monoclinic HfO2 in P21/c, Sc on Hf's site next to Sn on Hf's site, charge 0, spin 1/2, about C1 symmetry, nucleus: Sn with 7 O at 2.03 to 2.42 Å, part of the defect, 5.83 Å from the atom with the most spin by HSE => spin density integrated over the atom's Voronoi cell 0.000 electrons